We ran DFT-HSE06 on interstitial H in YSnF7 in P21/c and found that its (1+/1−) transition level above the valence band is 5.81 eV and its (1+/1−) transition level below the conduction band is 1.86 eV.

We ran DFT-HSE06 on a F atom occupying a Se lattice site (FSe) in Y<sub>3</sub>CuGeSe<sub>7</sub> in P6<sub>3</sub>, hexagonal (6c site (0.11, 0.26, 0.45)) and found that its (1+/1−) transition level above the valence band is 1.75 eV and its (1+/1−) transition level below the conduction band is 0.31 eV.

When a vanadium vacancy defect (Va<sub>V</sub>) in AgMgVO<sub>4</sub> in Pnma, orthorhombic is calculated with DD-RSH-CAM (remark: further charges may be stable), the (2+/1−) transition level above the valence band is 2.26 eV, the (2+/1−) transition level below the conduction band is 2.98 eV, the (1−/2−) double acceptor level above the valence band is 2.75 eV, the (1−/2−) double acceptor level below the conduction band is 2.49 eV, the (2−/4−) transition level above the valence band is 3.17 eV and the (2−/4−) transition level below the conduction band is 2.07 eV.

When an Al atom occupying a Mg lattice site (AlMg) in MgCd<sub>2</sub>ZnO<sub>4</sub> in Imma, orthorhombic is calculated with DFT-HSE06 (remark: further charges may be stable), the (1+/0) donor level above the valence band is 1.92 eV and the (1+/0) donor level below the conduction band is 0.00 eV.

We ran DFT-HSE06 on a Gd atom occupying a Sr lattice site (GdSr) in SrMg<sub>2</sub>N<sub>2</sub> in P-3m1, trigonal (remark: further charges may be stable; 4f levels left out) and found that its (1+/0) donor level above the valence band is 2.90 eV and its (1+/0) donor level below the conduction band is 0.01 eV.

We ran DFT-HSE06 on a S atom occupying a F lattice site (SF) in Ba<sub>2</sub>Mg<sub>3</sub>F<sub>10</sub> in C2/m, monoclinic (4i site at (0.37, 0, 0.26)) (remark: further charges may be stable) and found that its (0/1−) acceptor level above the valence band is 4.55 eV and its (0/1−) acceptor level below the conduction band is 4.94 eV.

When a Ge atom occupying a B lattice site (GeB) in PdB<sub>2</sub>O<sub>4</sub> in I-42d, tetragonal (Wyckoff 8d, x = 1.0, y = 0.25, z = 0.12) is calculated with r2SCAN with HSE06 band edges (remark: further charges may be stable), the (1+/0) donor level above the valence band is 1.97 eV and the (1+/0) donor level below the conduction band is 0.95 eV.

We ran DFT-HSE06 on a native Y interstitial (Y<sub>i</sub>) in LuY<sub>3</sub>O<sub>6</sub> in C2, monoclinic (remark: further charges may be stable) and found that its (3+/2+) triple donor level above the valence band is 3.95 eV, its (3+/2+) triple donor level below the conduction band is 1.64 eV, its (2+/0) transition level above the valence band is 4.53 eV, its (2+/0) transition level below the conduction band is 1.07 eV, its (0/1−) acceptor level above the valence band is 5.11 eV and its (0/1−) acceptor level below the conduction band is 0.48 eV.